Calculated properties

| crystal | symmetry | case | method | remark | result |
|---|---|---|---|---|---|
| BaCuZn3 | Pm-3m, cubic | at the lattice parameters of BaPtZn3 | LAK | - | near-Fermi-level density of states (DOS, window half-width ≈ 0.2 eV) 0.566 states/eV per atom |
| VCo6Ge | P4/mmm, tetragonal | -0.5% (001) biaxial strain | TASK | doubtful | near-Fermi-level density of states (DOS, window half-width ≈ 0.2 eV) 1.076 states/eV per atom; spin polarization around the Fermi energy -65.61 %; highest spin moment of any atom 1.756 μ_B |
| Sn4PbZnSe6 | C2/m | - | r2SCAN | - | mean distance between the zinc site and the 6 closest atoms 2.753 angstrom |
| MgNiO2 | Pmmm, orthorhombic | - | PBEsol+DMFT | - | maximum PM-phase persistent d-shell moment 1.873 μ_B; maximum equal-time d-shell moment 1.905 μ_B |
| SnHfS3Te | P3m1 | - | RPA@r²SCAN | - | formation energy from the elements -1.0 eV/atom |
| PI5 | P4/nmm | - | r²SCAN+D3(BJ) | doubtful | near-Fermi-level density of states (DOS, window half-width ≈ 0.4 eV) 0.661 states/eV per atom |
| CuTlTe2 | I-42d | +1.12% shear strain between [100] and [001] | r2SCAN | - | near-Fermi-level density of states (DOS, window half-width ≈ 0.2 eV) 0.083 states/eV per atom; elastic strain energy 0.319 meV atom⁻¹; shearing stress (τ) 0.281 GPa |
| ordered Sr0.5Ca0.5B2C2 | P4/mcc, tetragonal | - | PET-OMAD-S (machine-learned potential) | - | B0 135 GPa |
| Ni9ZnSb2 | I4/mmm, tetragonal | I4/mmm configuration, 67% heteroatomic pairs | r2SCAN | - | average volume per atom 12 Å3/atom |
| AuCuO | P21/m | +1% biaxial strain in the (100) plane, other dimensions held | r2SCAN | doubtful: two programs disagree under PBEsol | elastic strain energy 1.848 meV atom⁻¹ |
| MgTa2O6 | P42/mnm | -3% uniaxial strain along [110] | r2SCAN | - | average electron effective mass 1.42 m_e |
| Ta2WB6 | R-3m, rhombohedral | - | r2SCAN | - | theoretical bandgap 0.0 eV |